1. reaction Ir(Me-amd)(CO)2* → Ir(CO)2* + Me-amd* on Ir(111) precovered with 5.6 NH per nm², 1.61 nm² cell, Me-amd: N,N'-dimethylacetamidinate: harmonic transition-state theory on optB88-vdW//rev-vdW-DF2 (remark: the same calculation in rev-vdW-DF2 missed its lab check on clean surfaces' barriers; the layer has a lower arrangement that the search missed; the layer rearranges into a higher form than its reference, and a lower one may exist; the search may have missed a lower arrangement of the layer; may be too fast, as any rise to the separated fragments isn't counted) lg(k_fwd/s⁻¹) at 200 °C 9.9, lg(k_fwd/s⁻¹) at 300 °C 10.6, lg(k_fwd/s⁻¹) at 400 °C 11.1, log10 of the reactive sticking coefficient at 300 °C, neglecting site blocking by the layer 0.0
2. MoOCl3* dissociation to MoCl3* + O* on Cl/Mo(110) with 8.0 Cl atoms/nm², surface cell area 1.12 nm²: harmonic transition-state theory on r²SCAN+rVV10//rev-vdW-DF2 (remark: the same calculation in rev-vdW-DF2 missed its lab check on clean surfaces' barriers; the layer rearranges into a higher form than its reference, and a lower one may exist; may be too fast, as any rise to the separated fragments isn't counted) lg(k_fwd/s⁻¹) at 200 °C 3.0, lg(k_fwd/s⁻¹) at 300 °C 4.7, lg(k_fwd/s⁻¹) at 400 °C 5.9, log10 of the reactive sticking coefficient at 300 °C, neglecting site blocking by the layer -7.1
3. the reaction AlH(N(CH3)2)2* → AlH(N(CH3)2)* + N(CH3)2* on Al/Ru-terminated RuAl(110): harmonic transition-state theory on optB88-vdW//rev-vdW-DF2 (remark: the same calculation in rev-vdW-DF2 missed its lab check on barriers) lg(k_fwd/s⁻¹) at 200 °C 7.3, lg(k_fwd/s⁻¹) at 300 °C 8.6, lg(k_fwd/s⁻¹) at 400 °C 9.4, base-10 logarithm of the per-site reverse rate constant in s⁻¹ at 300 °C and unit coverages 10.4, reactive sticking coefficient at 300 °C (log10) 0.0
4. the reaction Ru(Me-amd)2(CO)2* → Ru(Me-amd)(CO)2* + Me-amd* on Ru(0001) precovered with 12.6 Si per nm², 1.59 nm² cell, Me-amd: N,N'-dimethylacetamidinate: harmonic transition-state theory on RPBE//rev-vdW-DF2 (remark: the surface itself rearranges; an adsorbed state may be short-lived; the layer has a lower arrangement that the search missed; the search may have missed a lower arrangement of the layer; the path may rise further; only an estimate, as no saddle converged; may be too fast, as any rise to the separated fragments isn't counted; the reactant is unbound in this method, so this means little) lg(k_fwd/s⁻¹) at 200 °C 12.4, lg(k_fwd/s⁻¹) at 300 °C 12.4, lg(k_fwd/s⁻¹) at 400 °C 12.4